First-principles data

With HSE06-D3//r2SCAN+rVV10, we obtain for Zr(NMe2)4 adsorbed on GaN(0001), with NH2 on three in four of the top Ga atoms and NH3 on the rest (coverage 0.95 × 10¹⁴ cm⁻², molecular state) (remark: not checked against measurements; the slab has an unscreened polarization field) a binding energy to the surface (negative if bound) of -0.82 eV.

With TASK, we obtain for missing O atom near the interface of an Al2O3 film on Al0.25Ga0.75N(0001) (3.1 Å inside the a-Al2O3 layer, measured from interface 1 with the Ga-face (0001) of Al0.25Ga0.75N, site bonded to 3 Al atoms) (remark: one site in one model; a metastable level in HSE06; not converged with the cell's size; a lower structure may be missing; the same calculation in HSE06 missed its lab check) a (+2/+1) charge transition level above the VBM of Al0.25Ga0.75N of 3.34 eV.

With DFT-HSE06, we obtain for substitutional magnesium (Mg_Hf) near the interface in an amorphous HfO2-on-InGaZn4O7 stack, both layers amorphous (0.7 Å from interface 1 in a-HfO2, coordinated by 5 O) (remark: one site in one model; involves a charge at which the stack's own anions bond to each other; not converged with the cell's size; this method missed its lab check; includes rebonding) a configuration coordinate displacement ΔQ for the 0/-2 transition of 20.3 amu^½ Å.

Calculations on a C atom (bonded to 2 H, O and C) of intact adsorbed BuOH on hydroxylated monoclinic ZrO2(-111), with 4.5 bridging OH per nm² (coverage 0.75 per nm²) with PBEsol ΔSCF on r2SCAN+rVV10 geometries (remark: its lab check passed, but had no case like this; a bond of the surface opens) yield a C 1s BE (vs. E_vac of the adsorbate-free surface, one-point calibration to experiment) of 291.05 eV.

Calculations on an ordered monolayer of the carboxylic acid C7H5F9O2 (R-COOH → RCOO* + ½ H2, R = 1H,1H,2H,2H-perfluorohexyl) on (100) face of bare copper (2.25 molecules/nm², 1 per cell) with rev-vdW-DF2 (remark: this kind of calculation missed its lab check; such changes were mostly too negative) yield a work function shift ΔΦ on coating of 0.00 eV.

Calculations on polar orthorhombic (Pca21) ZrO2 with C on 1.56% of the anion sites and compensating vacancies on 1.56% of the O sites (shift-across path via Pbcm (O crosses the cation planes), homogeneous reversal, Zr32CO62 cell, zero stress) with DFT (LDA) (remark: not checked against measurements) yield an energy barrier to polarisation reversal, ΔEb of 156.2 meV per formula unit, an energy of the polarization-reversed state with respect to the starting state, for a fixed dopant arrangement of 0.1 meV per formula unit and a c-axis spontaneous polarization, half the polarization change on switching of 74.2 μC/cm².

With DFT-r2SCAN, we obtain for an O atom (bonded to 2 In and 1 Zn; to 2 In and 2 Zn without the defect; 3.06 Å from the defect) at an O vacancy holding one H (charge +1; as H on metal; the missing O was bonded to 3 In and 1 Zn; nearest metals In at 1.9 Å, In at 2.3 Å, In at 2.3 Å, Zn at 2.7 Å and In at 3.3 Å) in amorphous In-Zn oxide (In:Zn = 2:1) (remark: such values missed their lab check; a learned potential made the glass) a ¹⁷O quadrupole coupling constant (C_Q) of 5.36 MHz and an electric field gradient asymmetry parameter of 0.86.

Calculations on a Zn atom (bonded to 5 O; 3.37 Å from the defect) at an O vacancy holding two H (charge +2; as one H on metal and a hydroxyl; the missing O was bonded to 4 In; nearest metals In at 2.1 Å, In at 2.3 Å, In at 2.5 Å, In at 2.6 Å and Ga at 3.3 Å) in amorphous In-Ga-Zn-O (In:Ga:Zn = 4:1:1) with DFT-r2SCAN (remark: not checked against measurements; a learned potential made the glass; without the cell's charged background, about 0.2 eV higher per unit of positive charge; with the core hole its sign may differ) yield an initial-state contribution to the Zn 1s binding energy shift from the average over Zn atoms in the defect-free film of -0.36 eV and an initial-state chemical shift of the Zn 1s XPS binding energy from the same atom's defect-free value of 0.03 eV.

With ωB97M-V/C-PCM//B3LYP-D4, we obtain for the oxidation of the In–P bond in the InP cluster model In(OH)2(H2O)-PH2 by HO2⁻ in water (with 3 extra water molecules treated explicitly, 1 mol L⁻¹ etchant, oxidation via a multistep mechanism) (remark: this method missed its lab check; in ωB97M-V/SMD it lies below a neighboring minimum, so is no barrier from that side; includes the metal's uptake of water; the metal may hold too few waters) a ΔG‡(TS2) with respect to the separated reactants for In–O bond formation at 25 °C of -360.3 kJ/mol.

Calculations on a Mo atom (in F5Mo; bonded to 5 F, and to O of the surface) of reacted MoF6 (split into F5MoO (with O from the slab, on In) and F (on In)) on hydroxylated (111) surface of bixbyite-type In2O3 with a bridging OH coverage of 3.4 nm⁻² (surface coverage 0.56 nm⁻²) with r2SCAN ΔSCF on r2SCAN+rVV10 geometries (remark: its lab check passed, but had no case like this; its calibration, in a metal, may not carry over; other products may be lower; less sure, as electrons probably drifted into a level that the hole pulls down; functionals disagree widely; less sure for a transition metal in a compound) yield a Mo 3d5/2 BE (vs. E_vac of the adsorbate-free surface, one-point calibration to experiment) of 237.86 eV.

Calculations on SiH3N(CH3)2 adsorbed on Si-terminated MnP-type RhSi(011) (axes b < a < c) precovered with 3.8 CH2CHCH2 per nm² (cell cross-section 1.58 nm^2) with optB88-vdW//rev-vdW-DF2 (remark: the same calculation in rev-vdW-DF2 missed its lab check on clean surfaces; the layer rearranges into a higher form than its reference, and a lower one may exist; an adsorbed state may be short-lived; it may split as it lands; the layer has a lower arrangement that the search missed) yield a ΔE_ads (negative for stable adsorption) of -0.82 eV and a shift in adsorption energy vs. the clean surface (positive if weaker) of 0.88 eV.

With HSE06 on r2SCAN geometries, we obtain for an O atom (bonded to 1 Ga and 2 Zn; to 1 Ga and 3 Zn without the defect; 2.51 Å from the defect) at an O vacancy (charge +2; the missing O was bonded to 1 In, 1 Ga and 1 Zn; nearest metals Zn at 2.7 Å, Zn at 2.7 Å, Ga at 2.8 Å, In at 3.1 Å and Ga at 3.6 Å) in amorphous In-Ga-Zn-O (In:Ga:Zn = 2:1:2) (remark: such values missed their lab check; a learned potential made the glass; includes a lasting rearrangement of the glass; the sign means little, as η is near 1) a ¹⁷O quadrupole coupling constant (C_Q) of 5.33 MHz.

Calculations on S on C's site next to a vacancy of C in C [Fd-3m] (net spin 0 μB at charge 0 and 1 μB at charge -1) with DD-r2SCAN yield a transition level ε(0/−) measured from the VBM of 3.75 eV and a transition level ε(0/−) measured down from the CBM of 1.84 eV.

With ωB97X-D3(BJ), we obtain for gaseous Pd(OH)(Me-amd) (name: (N,N'-dimethylacetamidinato)(hydroxo)palladium) a net Hirshfeld charge on the Pd atom of 0.58 e, a Hirshfeld charge on the OH ligand of -0.41 e and a q_Hirsh(N,N'-dimethylacetamidinate) of -0.17 e.

Calculations on a bilayer of BiTeI (Te-Bi-I from the bottom) on BiTeI (I-Bi-Te from the bottom) in AcB CaB stacking (sites lettered from the bottom, anions in capitals) with HSE06 on r2SCAN+rVV10 geometries (remark: not checked against measurements) yield a site-averaged interlayer electrostatic potential difference φ_upper − φ_lower of -37.4 mV.

Calculations on the reaction Zr(CH3CN)* + CH3CN(g) → Zr(CH3CN)2* at the added Zr atom (originally bonded to 6 F) on β-ZrF4(100) with one added ZrF4 unit (1.54 nm² cell) with ωB97M-V//r2SCAN+rVV10 (remark: not checked against measurements) yield a ΔE_uptake of the ligand of -1.29 eV.

Calculations on an isolated 1.08 nm thick (0001) slab of osmium (Os) [No. 194] (5 atomic layers thick, top surface covered by an ordered oxygen overlayer at 7.7 atoms nm⁻², T = 300 K, current ∥ [11-20]) with PBEsol + non-self-consistent spin-orbit coupling on rescaled r2SCAN geometries (remark: not checked against measurements) yield a ballistic conductance per unit width G/W of 14.0 G₀/nm, a specific ballistic conductance Gb/A of 1.01 ×10¹⁵ S/m², a ballistic conductance per unit area relative to bulk of 0.893, a (σ/τ)/(σ/τ)_bulk at equal constant τ of 0.591 and a ballistic conductance ratio G/G_clean (same crystallographic direction) of 0.669.

With rev-vdW-DF2, we obtain for the reaction NiCp(NO)(g) → Ni(s) + 13/4 C(s) + 1/2 CO2(g) + 1/2 N2(g) + 5/4 CH4(g) (remark: this method missed its lab check, putting depositions too far uphill) a ΔEel for the reaction of -4.15 eV, a reaction Gibbs energy at 200 °C with all gaseous species at partial pressures of 1 bar of -4.89 eV, a reaction Gibbs energy at 300 °C with all gaseous species at partial pressures of 1 bar of -5.03 eV and a reaction Gibbs energy at 400 °C with all gaseous species at partial pressures of 1 bar of -5.16 eV.

Calculations on Ag on Zn's site next to S on O's site in wurtzite ZnO [P63mc] (in its lowest form at each charge) with DD-r2SCAN (remark: its two charges lie on unlike sites or axes; not checked against measurements) yield a transition level ε(0/−) measured from the VBM of 1.96 eV, a d(ET − EV)/dp, 0/-1 level of -3 meV/GPa and a ∂(E_CBM − ε(0/-1))/∂P of 18 meV/GPa.

Calculations on antipolar o-Hf0.5Zr0.5O2 (Pbca) with 12.5% Gd cation substitution compensated by 3.12% vacancies on the O sublattice (0% biaxial strain relative to the polar phase's (001) plane, lowest-energy orientation for this phase, one Hf14Zr14Gd4O62 SQS cell) with DFT-r2SCAN (remark: not checked against measurements) yield a minimum pseudocubic lattice parameter of 5.098 Å, an intermediate axis length of the pseudocubic unit cell of 5.143 Å and a longest cell edge in the pseudocubic setting of 5.285 Å.

With DFT-r2SCAN, we obtain for Na in solid solution in rhenium (Re) [No. 194] (remark: this method missed its lab check on differences between solutes) an equilibrium vacancy-mechanism diffusion activation energy Q, measured from its lowest-energy site of 4.39 eV.

With r2SCAN+rVV10, we obtain for the In2S3/In2S3 bilayer with α-In2Se3-type layers, sixfold sides facing each other and stacking sequence AbBcA BaCcB (biaxially strained by -4%, stacking written from the bottom layer up, anion sites capitalized) (remark: not checked against measurements; a layer's own planes slip at some shifts, so it may keep its form only by symmetry) a vertical separation between the closest atomic planes of neighboring layers of 3.052 Å, an electrostatic potential jump from the vacuum below to the vacuum above of 3.2 mV, a rigid-layer shear (C) mode frequency of 13.6 cm⁻¹, a rigid-layer LBM frequency of 25.3 cm⁻¹, a site-averaged interlayer electrostatic potential difference φ_upper − φ_lower of 3.0 mV and a 2D electron density lost by the bottom layer to the top layer of -0.23 ×10¹² cm⁻².

With DFT-r2SCAN, we obtain for an O atom (bonded to 2 Ga and 1 Zn; 2.93 Å from the defect) at interstitial H (charge -1; as H on metal; nearest metals Zn at 1.7 Å, Zn at 1.7 Å, Ga at 2.5 Å, Ga at 3.1 Å and Ga at 3.3 Å) in amorphous gallium zinc oxide with an atomic Ga:Zn ratio of 2:1 (remark: such values missed their lab check; a learned potential made the glass; usually not the lowest form at this charge; includes a lasting rearrangement of the glass) a ¹⁷O quadrupole coupling constant (C_Q) of 5.40 MHz and an electric field gradient asymmetry parameter of 0.38.

With HSE06 on r2SCAN geometries, we obtain for InP (F-43m) with As on 3.12% of the P sites (6.1×10²⁰ cm⁻³) (periodic array of neutral dopants, at the undoped r2SCAN+rVV10 lattice, no spin-orbit coupling) (remark: not checked against measurements) a free-carrier-to-dopant ratio n_free/N_dop (carriers in host bands) of 0.00, a calculated EC − EV of the undoped host of 1.393 eV and a calculated gap between occupied and unoccupied bands of the doped supercell at the sampled k-points of 1.376 eV.